the gas-phase dissociative electron attachment e⁻ + CoF(iPr-amd) → Co(iPr-amd)⁻ + F (iPr-amd: N,N'-diisopropylacetamidinato) was studied in PBE0-D3(BJ)//ωB97X-D3(BJ) (remark: not checked against measurements; a ground state's spin is unsure), where its thermochemical threshold energy at 0 K equals 5.08 eV.